Simulation summary

When an O atom (bonded to 2 In and 1 Ga; 2.87 Å from the defect) at interstitial H (charge -1; as a hydroxyl; nearest metals Ga at 2.6 Å, Ga at 2.7 Å, Zn at 2.8 Å, In at 2.9 Å and In at 3.0 Å) in amorphous InGaZnO4 of low density (5.53 g/cm³) is calculated with HSE06 on r2SCAN geometries (remark: such values missed their lab check; a learned potential made the glass; metals trap two of the electrons, and in HSE06 such forms are almost never as stable as charge +1; includes a lasting rearrangement of the glass), the C_Q (e²qQ/h) of ¹⁷O is 5.14 MHz.